Calculated properties

At the r²SCAN+rVV10 level, La₅ZnSe₄ in I4/m shows an average Bader charge of La of 1.50 e, an average Bader charge of Zn of -1.58 e and an average Bader charge of Se of -1.48 e.